Task: estimate the LAK on r2SCAN geometries result for an O atom (bonded to 2 In, 1 Ga and 1 Zn; 2.78 Å from the defect) at an O vacancy holding one H (charge +1; as H on metal; the missing O was bonded to 1 In, 1 Ga and 1 Zn; nearest metals Ga at 1.8 Å, In at 2.3 Å, Zn at 2.6 Å, Ga at 3.3 Å and Zn at 3.5 Å) in amorphous phase of In-Ga-Zn-O with 2:1:1 cation stoichiometry (remark: such values missed their lab check; a learned potential made the glass; the sign means little, as η is near 1).
Answer: ¹⁷O NMR quadrupolar coupling parameter C_Q -2.07 MHz